Bi2SeO6 [Cmce]
functional: MACE-MPA-0 (machine-learned potential)
atomic volume: 13 Å3/atom

Zr6SiP2 [#189]
functional: HSE06 hybrid DFT
calculated energy gap: 0.0 eV

Sr2TaO4 [#139], -1.5% axial strain in the [100] direction
functional: r2SCAN meta-GGA
mean density of states in a window of roughly ±0.2 eV centred on EF: 0.359 states/eV per atom
E(ε) − E(0): 3.145 meV atom⁻¹
σ (uniaxial, tension positive): -4.284 GPa

Zr4PtIn2Ga [#107]
functional: r2SCAN meta-GGA
mean density of states in a window of roughly ±0.4 eV centred on EF: 0.653 states/eV per atom
energy relative to the ordered I4/mmm structure: 0.108 meV atom⁻¹

Cs2ScAlC4O12 [#2]
functional: r2SCAN meta-GGA
remark: doubtful
me*: 1.90 m_e

GeBiTe3 [R-3]
functional: MACE-MPA-0 (machine-learned potential)
remark: doubtful: it includes the strain energy of another functional's geometry
enthalpy of formation: -0.2 eV atom⁻¹

Nb6Mo [#148]
functional: vdW-DF-cx
calculated energy gap: 0.0 eV

Fe2PtPdNi4 [#123]
functional: HSE06 hybrid DFT
remark: doubtful: it includes the strain energy of another functional's geometry
enthalpy of formation: -0.3 eV atom⁻¹

In3Al5As3Sb5 [#160], cell parameters taken from Ga3Al5As3Sb5
functional: PET-OMat-S (machine-learned potential)
elastic stiffness constant C44: 22.17 GPa
ν_VRH: 0.337
longitudinal acoustic velocity (polycrystalline average): 4.484 km/s
polycrystalline transverse sound velocity: 2.222 km/s
elastic-constant Debye temperature TD: 245.5 K

RuRh3Al4 [#123]
functional: optPBE-vdW
mean density of states in a window of roughly ±0.2 eV centred on EF: 0.188 states/eV per atom

CdZn4S3Te2 [#44]
functional: r2SCAN meta-GGA
atomic volume: 24 Å3/atom

FeCo3B4 [#6], -2.25% [010] uniaxial strain, lateral dimensions fixed
functional: OFR2
mean density of states in a window of roughly ±0.2 eV centred on EF: 0.429 states/eV per atom
near-EF spin polarization: -41.97 %
highest spin moment of any atom: 1.056 Bohr magnetons

BaScRhO6 [#163], (0001) biaxial strain, ε = -3%
functional: DFT (PBEsol)
net spin moment: 0.1 Bohr magnetons per atom

Al2GaP2As [#107]
functional: GFN1-xTB (tight binding)
minimum optical phonon frequency ω_min at the Γ point (imaginary modes negative): 63.90 cm^-1

antiperovskite Sc3TlC
functional: PBEsol0
calculated energy gap: 0.0 eV

Mg3WN4 [#121]
functional: DFT (PBEsol)
hole effective mass (harmonic mean over directions): 2.688 m_e
shear modulus (VRH average): 61.10 GPa
Hill-averaged Young's modulus: 158.6 GPa
elastic stiffness constant C11: 185.7 GPa
elastic stiffness constant C12: 99.41 GPa

Mg3S2Te [#71]
functional: HSE06 hybrid DFT
remark: doubtful: it includes the strain energy of another functional's geometry
enthalpy of formation: -1.3 eV atom⁻¹

ScCuZnAl [#216]
functional: MACE-MPA-0 (machine-learned potential)
bulk modulus B: 93 GPa

NbAg3 [P4/nmm], -0.5% uniaxial strain along [001]
functional: r²SCAN-L
mean density of states in a window of roughly ±0.2 eV centred on EF: 0.453 states/eV per atom

Sr2TeBr2 [#166]
functional: HSE06+D3
calculated energy gap: 3.7 eV

Ca2PdH4 [#139]
functional: GW (G₀W₀@r²SCAN)
calculated smallest valence-to-conduction band gap at the same k-point: 0.891 eV

PdMn [#123]
functional: r2SCAN meta-GGA
polycrystalline transverse sound velocity: 2.593 km/s
elastic-constant Debye temperature TD: 350.7 K

Ni3Sb4 [C2/m]
functional: r2SCAN meta-GGA
atomic volume: 19 Å3/atom

Co4SiGe [Pmn21]
functional: DFT-LDA
net spin moment: 0.2 Bohr magnetons per atom